Calculated properties

RPBE run on SrHCl in P4/nmm finished: ε(0) = 11.4
rev-vdW-DF2 run on Td-tungsten ditelluride, (001) biaxial strain, ε = -2.4% finished: mean atomic volume = 25.4 Å³/atom